First-principles data

| crystal | symmetry | system | theory | remark | result | observed |
|---|---|---|---|---|---|---|
| antimony telluride (Sb$_{2}$Te$_{3}$) | Pnma | isolated sheet, thickness 1 layer | HSE06@PBE | - | ionization potential (IP) 5.03 eV | - |
| TaNb$_{2}$N$_{3}$ | Amm2 | - | optB88-vdW | - | average DOS within approximately ±0.4 eV of the Fermi level 0.143 states/eV per atom | - |
| zinc-blende cadmium oxide | - | (110) face, film thickness 9.0 Å | PBEsol | - | calculated E$_{g}$^dir 0.509 eV | bulk CdO (rock salt, Fm-3m): smallest direct gap 2.3 eV |
| Bi4S3Te3 | P-1 | neutral Bi vacancy (site 1 of 2), 30-atom cell, from the pure elements | r2SCAN+D3(BJ)-ATM | doubtful: it includes the strain energy of another functional's geometry | energy of formation 2.20 eV | - |
| TiMo$_{3}$C$_{3}$N | P3m1 | - | PBEsol | - | average DOS within approximately ±0.4 eV of the Fermi level 0.510 states/eV per atom; formation energy referenced to the P-6m2 phases of TiMo$_{3}$N$_{4}$ and TiMo$_{3}$C$_{4}$ 11.86 meV per atom | - |
| Rb$_{2}$PdC$_{2}$ | P-3m1 | (11-20) face, film thickness 10.7 Å | r²SCAN | - | ionization potential (IP) 2.27 eV | - |
| Re$_{2}$C | P6$_{3}$/mmc | (10-10) face, film thickness 5.0 Å | r²SCAN | - | surface energy per unit area 3.29 J/m^2 | - |
| platinum tetrafluoride (PtF$_{4}$) | Fdd2 | (100) face, film thickness 13.9 Å | PBEsol | - | ionization potential (IP) 8.59 eV | - |
| NbWS$_{4}$ | Pm | isolated sheet, 2-layer | PBE+D3(BJ) | - | average DOS within approximately ±0.2 eV of the Fermi level 0.480 states/eV per atom | - |
| WCrS$_{4}$ | P-6m2 | neutral missing S atom (next to 3 Cr), 24-atom simulation cell | LDA | doubtful | total spin magnetic moment of the cell 4 μ_B; maximum local spin moment 1.423 μ_B | - |
| TiAl$_{4}$ | - | (100)-cut slab, roughly 11 Å in thickness, a {210} face of the cubic parent, outermost aluminum substituted with silver | PBE | - | WF 4.37 eV | - |
| TaHfC$_{2}$ | P-6m2 | neutral missing Hf atom, 32-atom host supercell, chemical potentials taken from the elemental phases | LAK | doubtful: it includes the strain energy of another functional's geometry | energy of formation 6.11 eV | - |
| RuIrPtNiAl$_{4}$ | Pmmm | - | PBEsol | - | average DOS within approximately ±0.4 eV of the Fermi level 0.321 states/eV per atom | - |
| cadmium tin arsenide (CdSnAs$_{2}$) | R-3m | (11-20) face, film thickness 4.0 Å | optB88-vdW | - | electron affinity 4.07 eV | CdSnAs2 (I-42d): electron affinity 4.9 eV |
| BGaAlSb$_{3}$ | P3m1 | (11-20) face, film thickness 6.2 Å | PBEsol | - | average DOS within approximately ±0.2 eV of the Fermi level 0.192 states/eV per atom | - |
| BiSb$_{5}$Te$_{9}$ | P1 | neutral missing Te atom (site 6 of 9), 30-atom host supercell, chemical potentials taken from the elemental phases | r2SCAN+rVV10 | doubtful: it includes the strain energy of another functional's geometry | energy of formation 1.73 eV | - |
| WZ indium arsenide | - | (10-10) face, film thickness 7.4 Å | PBE | - | ionization potential (IP) 4.86 eV | InAs (F-43m): ionisation energy 5.31 eV (photothreshold) |
| WS2 | - | neutral W vacancy in a sheet, under +1.2% of biaxial strain in its plane, 36-atom cell | r²SCAN | - | electron affinity 5.47 eV | - |
| Ba$_{2}$Sn | Pnma | (010) face, film thickness 11.4 Å | LDA | doubtful: it includes the strain energy of another functional's geometry | surface energy per unit area 0.53 J/m^2 | - |
| Li$_{3}$In$_{2}$CoO$_{6}$ | C2/m | - | PBEsol | doubtful | harmonic average of the effective mass of holes over crystal directions 4.847 m0 | - |
| Mg3ZnO4 | Pmm2 | N substituting for O (site 4 of 4), 1 in 16 | HSE06 | - | calculated widest gap in the density of states around E$_{F}$ 3.111 eV; calculated HOMO-LUMO gap 0.000 eV | - |
| PbSiGe$_{2}$ | Pmn2$_{1}$ | (100) face, film thickness 6.3 Å | PBE | - | WF 4.15 eV | - |
| AuGaAl | R-3m | neutral Ga vacancy, 24-atom cell, from the pure elements | PET-OMAD-S (machine-learned potential) | - | energy of formation 1.13 eV | - |
| Al$_{3}$PAs$_{2}$ | P3m1 | (11-20) face, film thickness 6.0 Å | PBE+D3 | doubtful: it includes the strain energy of another functional's geometry | surface energy per unit area 0.98 J/m^2 | - |
| SnGe | P3m1 | neutral interstitial Cu, supercell of 24 atoms, under germanium-rich conditions | LDA | - | energy of formation 1.56 eV | - |
| 1T-TaS2 | P-3m1 | sheet, 3 layers | revPBE | - | average DOS within approximately ±0.2 eV of the Fermi level 0.484 states/eV per atom | - |
| indium disilicate (In$_{2}$Si$_{2}$O$_{7}$) | C2/m | (110) face, film thickness 5.2 Å | MACE-MPA-0+D3(BJ) (machine-learned potential) | - | surface energy per unit area 1.10 J/m^2 | - |
| ε-iron monosilicide | - | substitutional Co on the Fe site, 25% Co-doped | LDA (VWN) | doubtful: the moment doesn't fit the electron count, so bands are partly filled on this k-mesh | total spin magnetic moment of the cell 1.944 μ_B; maximum local spin moment 0.601 μ_B | - |
| TaFe$_{2}$ | P6$_{3}$/mmc | substitutional Sn on the Ta site, 1 out of 12 | PBE | - | average DOS within approximately ±0.4 eV of the Fermi level 1.215 states/eV per atom; electron spin polarization in an energy window around E$_{F}$ -10.81 %; maximum local spin moment 1.502 μ_B | - |
| Pb$_{6}$S$_{3}$SeTe$_{2}$ | P2/m | substitutional In on the Pb site (next to 4 S and 2 Te), 1 out of 12 | PBE | doubtful | total spin magnetic moment of the cell 0.364 μ_B; maximum local spin moment 0.066 μ_B | - |
| ScAl$_{5}$N$_{6}$ | C2/m | - | LAK | - | calculated E$_{g}$^dir 4.043 eV | - |
| FeTi$_{2}$S$_{4}$ | C2/m | (001) face, film thickness 5.0 Å | LDA | doubtful | surface energy per unit area 1.84 J/m^2 | - |